First-principles data

Formula & Symmetry & System & Functional & Result \\
\hline
HfC & - & (001) film, about 14 Å thick & DFT (PBE) & theoretical E_g 0.00 eV \\
L12 TiZn3 & Pm-3m & - & DFT (LDA) & electronic density of states near the Fermi level (within about 0.4 eV) 0.711 states/eV per atom \\